Task: estimate the r2SCAN result for BaPbLuTaO6(01-15) surface [#146].
Answer: surface energy 1.1 J/m2

Task: estimate the r2SCAN result for RuB (ruthenium monoboride) [#194].
Answer: energy of formation -0.2 eV/atom